Computed values

NbPdSi (space group Pnma) (-1.2% biaxial strain parallel to (010)) was studied in PBEsol, where its calculated band gap equals 0.00 eV.
Within vdW-DF-C09, Mg2VO3 (space group Immm) (remark: doubtful: it includes the strain energy of another functional's geometry) is found to have a formation enthalpy of -2.61 eV per atom.
LaTlTe2 (space group R-3m) was studied in optB88-vdW, where its hole effective mass (harmonic mean over directions) equals 0.256 m_e, its G<sub>VRH</sub> equals 17.37 GPa, its VRH-averaged elastic modulus E equals 43.84 GPa, its single-crystal elastic constant C11 equals 54.55 GPa and its single-crystal elastic constant C12 equals 15.84 GPa.
Within r2SCAN, Cd<sub>4</sub>Hg<sub>3</sub>Se<sub>3</sub>Te<sub>4</sub> (space group R3m) is found to have a cell volume per atom of 32.6 Å³ per atom.